Simulation summary

[DSH] monoclinic AlNbO4: calculated largest eigenvalue gap in the neighborhood of the Fermi level = 6.668 eV, calculated E_gap (HOMO-LUMO) = 6.668 eV
[SCAN] SnGeSi12 (R3m), neutral silicon vacancy (site 8 of 12), periodic cell with 56 atoms: calculated E_gap (HOMO-LUMO) = 0.000 eV
[DFT (r2SCAN)] SrBe2P2 (I4/mmm), (101) surface, 10.5 Å film: surface energy = 0.8 J m⁻²
[DFT (LDA)] BeCdSe2 (Pna2_1), (100)-oriented surface, 16.8 Å thin film: E_vac − E_CBM = 4.3 eV
[hybrid DFT (HSE06)] YLuO3 (R3c), (11-20)-oriented surface, 8.5 Å thin film: mean nearest-neighbour (NN) spacing = 2.164 Å, film thickness (nucleus to nucleus) = 7.264 Å, minimum nearest-neighbour distance = 2.116 Å
[DFT (PBEsol)] PtNi2Cu5 (Pbam), silver substituting for platinum, 1 out of 4: ΔE_sub = 0.8 eV
[DFT (r2SCAN)] CsCl-type IrAl, palladium substituting for iridium, 1 out of 16: ΔE_sub = 0.7 eV
[DFT (LDA)] Sn2F3Cl (P213): calculated largest eigenvalue gap in the neighborhood of the Fermi level = 3.362 eV, calculated E_gap (HOMO-LUMO) = 3.362 eV
[HSE06+D3] ZrSe2 (R-3m), sheet, 1 layer: cleavage energy E_cl = 0.2 J m⁻²
[optB88-vdW] ScHf5C6 (C2/m) (remark: doubtful: it includes the strain energy of another functional's geometry): formation energy = -1.1 eV atom⁻¹
[HSE12s] Hf2Ta2C3 (P-1), neutral antisite tantalum on the hafnium sublattice, periodic cell with 35 atoms: DOS near E_F (about ±0.4 eV) = 0.244 states/eV per atom
[DFT (r2SCAN)] NiAg2Al5 (R3m), (11-20)-oriented surface, 4.3 Å thin film: net magnetization = 0.1 μB/atom
[DFT (PBEsol)] NiV2Se4, (010) film, about 8 Å thick, with Te for the outermost Se: calculated band gap = 0.0 eV
[hybrid DFT (HSE06)] RbMnO4 (Pnma), (001)-oriented surface, 3.8 Å thin film: E_vac − E_CBM = 4.7 eV
[DFT (PBEsol)] Ag8In (I4/mmm) (remark: without LO-TO splitting): highest-frequency Γ mode without LO–TO splitting = 152 1/cm
[hybrid DFT (HSE06)] RuWO5 (Pmma), neutral oxygen vacancy (next to 2 O, 1 Ru and 2 W), periodic cell with 28 atoms: DOS near E_F (about ±0.4 eV) = 0.136 states/eV per atom
[DFT (r2SCAN)] Ti5CrN6 (C2/m), (010)-oriented surface, 8.9 Å thin film (remark: not the ground state): DOS near E_F (about ±0.2 eV) = 0.349 states/eV per atom, spin polarisation of the electronic states near the Fermi level = 0.85 %, maximum site-projected spin moment = 2.226 Bohr magnetons
[hybrid DFT (HSE06)] tetragonal perovskite SrZrO3: calculated band gap = 5.2 eV
[DFT (r2SCAN)] LaAuIn5 (P4/mmm), lead substituting for indium (12-fold site), 1 out of 20: DOS near E_F (about ±0.4 eV) = 0.431 states/eV per atom
[rev-vdW-DF2] CaRh6As4 (P-6m2), germanium substituting for arsenic (9-fold site), 1 out of 12 (remark: doubtful: it includes the strain energy of another functional's geometry): ΔE_sub = -0.4 eV
[DFT (PBEsol)] RhNi2Zn3 (P4/mmm), (101)-oriented surface, 11.0 Å thin film: surface energy = 2.2 J m⁻²
[DFT (PBEsol)] V2AuS4 (Imm2), (110)-oriented surface, 12.3 Å thin film: DOS near E_F (about ±0.2 eV) = 0.319 states/eV per atom
[DFT (PBEsol)] Mn2TiSe4 (Cm) (remark: without LO-TO splitting): highest-frequency Γ mode without LO–TO splitting = 323 1/cm
[DFT (PBEsol)] In4N2PAs (Cm): lattice parameter a = 6.644 Å, b = 3.837 Å, length of lattice vector c = 13.12 Å, mass density = 5.977 g/cc, mean nearest-neighbour (NN) spacing = 2.304 Å, mean As–neighbor distance (4 nearest neighbors) = 2.572 Å